Calculated properties

Compound, Space group, lab value, Method, Remark, E_form [eV/atom]
In2Ga2NAs3, P3m1, -, DFT-PBEsol, -, 0.05
Ge2N2S, I4/mmm, -, PET-OMAD-S (machine-learned potential), -, 0.15
RuPdInGa, Pmmm, -, DFT-PBEsol, -, -0.33
ZrNbN2, Pmma, -, SCAN, -, -1.54
Ca2SiGeO6, Fm-3m, -, TM, -, -2.68
La2Ir2GeSi, P4mm, -, PET-MAD-S 1.6 (machine-learned potential), -, -0.91
Rb2ZnO2, I4/mmm, -, r2SCAN+D3(BJ), doubtful: it includes the strain energy of another functional's geometry, -1.42
Ta4V4AlSn3, P2/m, -, MACE-MPA-0 (machine-learned potential), -, -0.01
Ba2Ir2Zn, Immm, -, WC, doubtful: it includes the strain energy of another functional's geometry, -0.16
Ga3PAsSb, Imm2, -, DFT-PBEsol, -, -0.23
aluminium vanadate, F-43m, -, DFT (LDA), -, -2.82
HgPbSn2S3Se, Pm, -, DFT-PBEsol, -, -0.37
Zr2TaSe4Te2, P3m1, -, DFT (LDA), doubtful: it includes the strain energy of another functional's geometry, -1.00
Cs3KAu2P2, Pm, -, SOGGA11, doubtful: it includes the strain energy of another functional's geometry, -0.12
wolframite-type magnesium molybdate, -, "MgMoO4 (monoclinic, C2/m): formation enthalpy = -1400.4 kJ/mol (298 K)", DFT-r2SCAN, -, -2.49
Ga2B4As3Sb3, P3m1, -, MACE-MPA-0 (machine-learned potential), -, 0.16
Zr2W2C3, R-3m, -, DFT-HSE06, -, -0.56
Rh2NiInB, P4/mmm, -, OFR2, -, -0.37
AlPtS2, R-3m, -, RPA@r2SCAN, -, -0.73
Fr4ZnP2, R-3m, -, optB86b-vdW, -, -0.37
rock-salt beryllium oxide, -, BeO (P63mc): formation enthalpy = -599 kJ/mol (298 K), MACE-MPA-0 (machine-learned potential), -, -2.39
Mo3IrRhAl3, P3m1, -, PET-OMAD-S (machine-learned potential), -, -0.31
Pb4SSe2Te, Cmmm, -, MS1, doubtful: it includes the strain energy of another functional's geometry, -0.45
SrCuH4, I4/mcm, -, DFT-HSE06, -, -0.03
Ta2Ti2C3, R3m, -, r2SCAN+rVV10, -, -0.80
Ga3GeCN3, Pm, -, mBEEF, -, -0.34
In3Ga2AlSb6, P-4m2, -, TPSS, doubtful: it includes the strain energy of another functional's geometry, -0.08
RbKLi2Se2, P4mm, -, PET-OMat-S+D3(BJ) (machine-learned potential), -, -1.26
Mg2CdZn3Te6, P3m1, -, PBEsol+D3, -, -0.48
YCuSnSe3, Ama2, -, BEEF-vdW, -, -0.97
Ca8N2P2TeSe, Amm2, -, DFT (LDA), doubtful: it includes the strain energy of another functional's geometry, -1.42
Ag2Ga2SSe3, C2, -, DFT (LDA), doubtful: it includes the strain energy of another functional's geometry, -0.41